First-principles data

Mn11Sn8 [Pnma], (001) surface by RPBE -> S adsorption energy (RPBE) -1.77 eV
Tl5Al3Se8 [P-42m] by r2SCAN+rVV10 -> modulus of elasticity in shear 17 GPa, modulus of elasticity 43 GPa
zirconium tantalum carbide Zr₃Ta₂C₅ [R-3m, rhombohedral], interstitial phosphorus (Pᵢ) by r2SCAN meta-GGA -> change in total magnetization of the cell upon insertion of one P atom 0.00 μB
Fe-Ni-Pt compound FeNiPt₂ [P4/mmm, tetragonal] by r2SCAN meta-GGA -> bulk modulus 232 GPa
Hf-Ir-Cu compound HfIrCu [Cmcm, orthorhombic], (021)-oriented surface by r2SCAN meta-GGA -> work function φ 3.72 eV
HfMoN2 [Pmmn] by r2SCAN meta-GGA -> E_form -1.18 eV per atom
SbPS4 [P-1], (001) surface, another cut by r2SCAN+rVV10 -> surface energy σ 0.12 J m-2
Ti-W-Ni compound TiWNi₆ [P-6m2, hexagonal], (0001)-oriented surface by RPBE -> H adsorption energy (RPBE) -0.61 eV, ΔE_ads(OH) at the RPBE level -0.93 eV, energy of adsorption of H minus that of OH using the Hammer–Hansen–Nørskov revised PBE (RPBE) functional 0.32 eV
diamond cubic Si [Fd-3m], (211) surface by r2SCAN meta-GGA -> surface energy σ 1.66 J m-2; vs experiment: Si (Fd-3m): surface energy 1.24 J/m²
vanadium rhenium oxide VReO₄ [C2/m, monoclinic] by r2SCAN meta-GGA -> largest atomic magnetic moment 1.17 μB, saturation magnetization 0.00 T, magnitude of the spin polarization at the Fermi level 0.00 %, E(lowest non-FM order) − E(FM) -53 meV per magnetic atom
cesium magnesium chloride Cs₃Mg₂Cl₇ [I4/mmm, tetragonal] by HSE06 hybrid DFT -> calculated E_gap 6.06 eV
Tl₅Ag₃P₄S₁₂ [C2/c, monoclinic] by r2SCAN+rVV10 -> modulus of elasticity in shear 10 GPa, modulus of elasticity 26 GPa
Nb-In-Bi compound Nb₆InBi [Pm-3, cubic], (210)-oriented surface by r2SCAN meta-GGA -> work function φ 4.02 eV
AlB2-type YB₂, (10-11)-oriented surface by r2SCAN+rVV10 -> work function φ 3.30 eV
Y16Bi15CuO48 [P1] by r2SCAN meta-GGA -> volume per atom 16.1 Å³ per atom
YSb₃S₆ [P2₁/m, monoclinic] by a fit to the RPA's screening (on r2SCAN's bands) -> screening parameter μ 1.24 Å⁻¹
zinc hafnium chloride ZnHfCl₆ [P-31c, trigonal] by HSE06 hybrid DFT -> calculated E_gap 5.11 eV
barium strontium copper oxide Ba₁₅SrCu₈O₂₄ [C2, monoclinic] by r2SCAN+U -> volume per atom 16.9 Å³ per atom
potassium thallium gadolinium iodide K₂TlGdI₆ [P2₁/c, monoclinic] by r2SCAN meta-GGA -> E_form -1.49 eV per atom
terbium copper telluride TbCu₃Te₃ [R-3, rhombohedral], neutral tellurium vacancy (V_Te) by r2SCAN+rVV10 (remark: 4f moments left out) -> ΔM_tot per vacancy 0.00 μB
Zr₇Fe₈Ca₁₂Si₅O₄₈ [P-1, triclinic] by r2SCAN+U -> magnetic moment 0.00 Bohr magnetons per atom
Al₃₂Sb₁₆P₁₅N [I-4, tetragonal], (110)-oriented surface by r2SCAN meta-GGA -> surface energy σ 0.77 J m-2
Y3Co3Cu [Cmcm] by r2SCAN meta-GGA -> E_form -0.12 eV per atom
Mn-Co-Ni-Al compound Mn₈CoNi₉Al₁₈ [C2/m, monoclinic] by r2SCAN meta-GGA -> volume per atom 12.6 Å³ per atom